Within r2SCAN shifted to the HSE06 gap, Ca2Mg2As3 in C2/m is found to have a refractive index at long wavelengths of 2.92, an electronic permittivity of 8.53, a refractive index at 589 nm of 3.44, a birefringence at long wavelengths of 0.259, a birefringence at 589 nm of 0.609 and an onset of direct absorption at 1 per μm of 1.61 eV.

Within r2SCAN+U+rVV10 shifted to the HSE06 gap, RbZn2MnCl8 in P-1 is found to have a refractive index at long wavelengths of 2.05, an electronic permittivity of 4.21, a refractive index at 589 nm of 1.94, a birefringence at long wavelengths of 0.327, a birefringence at 589 nm of 0.451 and an onset of direct absorption at 1 per μm of 1.28 eV.